Computed values

| compound | system | functional | remark | result |
|---|---|---|---|---|
| isolated slab with 6 metal-atom layers built from bulk ferroelectric Pca21 HfO2 in the (100) orientation | bulk P along [001], HCl surface density of 2 per 25 Å² on each of the two faces | HSE06 on r²SCAN+rVV10 geometries | not checked against measurements; sensitive to the arrangement of H; the k-mesh can miss a band edge | electron affinity from the bulk CBM, averaged over both surfaces 3.42 eV |
| unsupported 5-cation-layer ZrO2 (100) slab cleaved from the monoclinic P21/c phase | uncovered surfaces | HSE06 on r²SCAN+rVV10 geometries | not checked against measurements; the k-mesh can miss a band edge | E_vac − E_CBM(bulk) at the surface with the higher vacuum level 3.29 eV; electron affinity measured from the bulk EC to the lower of the two surface vacuum levels 3.00 eV |
| unsupported 8-cation-layer Hf0.5Zr0.5O2 (110) slab cleaved from the monoclinic P21/c phase | alternating Hf and Zr planes, 2 H2O adsorbed per 38 Å² cell on each surface | r²SCAN+rVV10 | not checked against measurements; sensitive to the arrangement of H; the k-mesh can miss a band edge | electron affinity from the bulk CBM, averaged over both surfaces 1.48 eV |